{"compound": "GaN (gallium mononitride)", "system": "Ga-site Mn (MnGa), charge +2, spin 1, about C3v symmetry, nucleus: Ga with 4 N at 1.94 to 1.96 Å, 5.53 Å from the atom with the most spin, mean of 6 alike", "method": "DD-PBE0 on HSE06 geometries", "remark": "the isotropic part lacks core polarization", "Fermi contact term for ⁶⁹Ga [MHz]": 0.72, "dipolar hyperfine coupling T(⁶⁹Ga) (A∥ = A_iso + 2T) [MHz]": 0.15}